First-principles data

TiN(100) (bare) versus OH-terminated a-Al₂O₃ at 7.2 per nm², initial uptake of dicarbonyl(methylcyclopentadienyl)(nitrosyl)molybdenum after the inhibitor acetic acid (100 Pa; a layer with a one-molecule gap in each cell wherever it stays), precursor partial pressure 10 Pa / transition-state theory on optB88-vdW//r2SCAN+rVV10 (no better than guessing on published processes) (remark: r2SCAN+rVV10 missed its lab check on sticking probabilities; first steps on ideal surfaces, not a film's selectivity; one patch of a glass that a learned potential made; the slab has a lower form; this approach missed its lab check on selectivity; uptake on Al2O3 is rough; uptake on TiN(100) may be too low) / log₁₀ of the uptake-rate ratio of TiN(100) to Al₂O₃ at 150 °C: 14.8 / log₁₀ of the uptake-rate ratio of TiN(100) to Al₂O₃ at 250 °C: 12.9 / log₁₀ of the uptake-rate ratio of TiN(100) to Al₂O₃ at 350 °C: 11.0